First-principles data

With r²SCAN+rVV10, we obtain for tetragonal CdSnAs2(110)/tetragonal Ba2SnO4(001), coincidence cell 2 an ideal work of separation of 0.517 J/m2, a closest atomic contact across the interface of 1.97 angstrom and a potential step due to the interface dipole of 2.22 eV. With r²SCAN+rVV10, we obtain for Bi(0001) in contact with polar orthorhombic hafnia-structured ZrO2(100) an equilibrium interfacial distance d_0 of 2.37 angstrom. Calculations on a Cr3Ti gate on amorphous ZrO2 with DFT (r2SCAN) (remark: a learned potential made the glass) yield a vacuum work function of the separated metal slab of 3.70 eV and a W_sep (unrelaxed) of 3.63 J/m2. With r²SCAN+rVV10, we obtain for WSe2 on PbI2 an E_bind of 11.8 meV Å⁻², an interlayer distance d of 3.66 angstrom and an interface dipole barrier of 0.0403 eV. Calculations on hexagonal ZrNi3(10-10)/cubic LiZn(100) with r²SCAN+rVV10 yield an ideal work of separation of 2.55 J/m2, a closest atomic contact across the interface of 2.29 angstrom and a ΔΦ (ZrNi3 relative to LiZn) of 1.49 eV. With r²SCAN+rVV10, we obtain for hexagonal Dy(0001)/orthorhombic SiSe2(010) a closest atomic contact across the interface of 2.71 angstrom and a potential step due to the interface dipole of -0.947 eV. With r²SCAN+rVV10, we obtain for Ni(111) in contact with BeO(10−10) (remark: this method failed a lab check: a work of adhesion's change between two substrates) an ideal work of separation of 0.940 J/m2, an adhesion energy W_ad (capped at twice the metal's surface energy) of 0.944 J/m2 and an equilibrium contact angle of 128 degrees. Measurements on Ni on BeO find a work of adhesion of 0.187 J/m² (liquid metal, hydrogen atmosphere, contact angle). Calculations on a palmierite-type Sr3V2O8(0001)/cubic SrTiO3(100) heterostructure, coincidence cell 2 with r²SCAN+rVV10 with HSE06 band edges yield an E_v(Sr3V2O8) - E_v(SrTiO3) of -0.618 eV and an E_c(Sr3V2O8) - E_c(SrTiO3) of 1.28 eV. Calculations on a film of amorphous ScO1.29N0.14 on 4H-SiC with r²SCAN with hybrid band edges (remark: a learned potential made the glass) yield a valence band offset (hole barrier) of 1.50 eV. With r²SCAN+rVV10, we obtain for Pm-3m RuAl(100) on Pm-3m ErMg(100) an ideal work of separation of 4.60 J/m2, a closest atomic contact across the interface of 2.58 angstrom and a ΔΦ (RuAl relative to ErMg) of 1.53 eV. Calculations on tetragonal RbN3(100)/TiO2(110) (P42/mnm), coincidence cell 3 with r²SCAN+rVV10 yield an ideal work of separation of 0.752 J/m2, a closest atomic contact across the interface of 2.14 angstrom and a potential step due to the interface dipole of -2.06 eV. With r²SCAN+rVV10, we obtain for L12 NbIr3(100)/hexagonal Co(10-10) an ideal work of separation of 4.90 J/m2, a closest atomic contact across the interface of 2.31 angstrom and a ΔΦ (NbIr3 relative to Co) of 0.255 eV.